Simulation summary

When Ta at a substitutional site in Si (charge 0, spin 1/2, about D2d symmetry, nucleus: Si with 4 Si at 2.35 to 2.36 Å, 5.98 Å from the atom with the most spin, mean of 8 alike) is calculated with DD-PBE0 on HSE06 geometries, the site spin magnetisation (Voronoi-cell integration) is 0.004 electrons.